The band of the O-H stretch of OH bonded to Si (one mode per cell) at the reacting site before the step O-SiMe3* + MgCp2 → O-Mg(C5H5)* + Si(C5H5)Me3 (earlier: SiMe3(NMe2) binds at O-H and loses NMe2 as HNMe2) on α-cristobalite SiO2(101) with 4.9 single silanols per nm² (1.6 nm² cell) was studied in rev-vdW-DF2 (remark: such values missed their lab check in r2SCAN+rVV10), where its band position (harmonic approximation) equals 3653 cm-1.